Computed values

TlSbH2F8 (#12)
functional: r²SCAN+rVV10
energy above the hull (EAH): 43 meV/atom
E_coh: 3.59 eV/atom
D_calc: 4.59 g/cm^3
spin-orbit-corrected formation energy per atom: -2.163 eV/atom